crystal, space group, case, theory, strain normal to the (11-20) plane [%]
wurtzite SZn, -, -2.4% (11-20) biaxial strain, DFT-PBE, 2.099
Hf2Se6Ti, P-3m1, +0.8% (11-20) biaxial strain, PBE+D3(BJ), -0.219
ordered Sc0.5Ga0.5N, P3m1, +2% (11-20) biaxial strain, DFT-PBE, -1.562
Al6OZr10, P-31m, -1.2% (11-20) biaxial strain, DFT-PBE, 0.916
ordered Si0.5Ge0.5, R3m, -2% (11-20) biaxial strain, DFT-PBEsol, 1.082
Ge2PbSi, P3m1, -3% (11-20) biaxial strain, DFT-PBEsol, 2.816
YAH (AlO3Y), -, +4.5% (11-20) biaxial strain, DFT-PBE, -3.775
In4N8Sc3Y, P3m1, -3% (11-20) biaxial strain, DFT-r2SCAN, 3.512
Y2ScInN4, R3m, +2.4% biaxial strain in the (11-20) plane, DFT-PBEsol, -1.303
α-quartz SiO2, P3121, +3% biaxial strain in the (11-20) plane, DFT-PBE, 0.003